crystal	symmetry	method	wavenumber of the lowest-lying optical phonon at the Brillouin zone centre (negative if imaginary) [cm^-1]
ordered Cu2ZnSi0.5Ge0.5Se2Te2	Amm2, No. 38	MACE-MPA-0 (machine-learned potential)	40.71
Al2Ru2Co	Imm2, No. 44	PET-OMat-S (machine-learned potential)	132.4